- Cl at the Σ11 [1-10] symmetric tilt grain boundary with (113) boundary plane in fcc Cu, Cu-site substitution, solute areal density 1.18 nm⁻²: r2SCAN shortest Cl-Cu distance 2.34 Å, Bader charge of the Cl solute -0.61 e, expansion normal to the boundary, relative to the clean one 0.06 Å